{"compound": "Ca3IrO6", "space_group": "R-3, #148", "system": "evaluated at temperature T = 600 K", "method": "r2SCAN meta-GGA", "frequency below which heat is carried (50%) [cm-1]": 58, "frequency below which heat is carried (90%) [cm-1]": 148}
{"compound": "3R-ZrCl2", "system": "evaluated at temperature T = 600 K", "method": "r²SCAN+rVV10", "frequency below which heat is carried (50%) [cm-1]": 93, "frequency below which heat is carried (90%) [cm-1]": 147}